DFT results

| Crystal | Functional | Remark | Valence band offset (bottom layer relative to the top layer) [eV] |
|---|---|---|---|
| bilayer with Mo$_{x}$W$_{1-x}$S$_{2}$ (x = 0.25) on top of In2Se3-oct | r²SCAN+rVV10 with HSE06 band edges | this method failed a lab check: barrier for holes | -0.807 |
| WSTe on HfNBr | r²SCAN+rVV10 with HSE06 band edges | this method failed a lab check: barrier for holes | -2.425 |